DFT results

Mo (No. 229) (under (110)[001] shear, all other stress components relaxed) was studied in RPBE (remark: not checked against measurements), where its shear strain (engineering) at peak stress equals 31.5 %. Within r²SCAN, Ge (Fd-3m) (in shear on (001) along [100], other stresses relaxed) (remark: not checked against measurements) is found to have a shear strain (engineering) at peak stress of 23.6 %. NiAl (No. 221) (under (110)[001] shear, all other stress components relaxed) was studied in RPBE (remark: not checked against measurements; in r2SCAN an instability sets in before the peak), where its shear strain (engineering) at peak stress equals 24.5 %.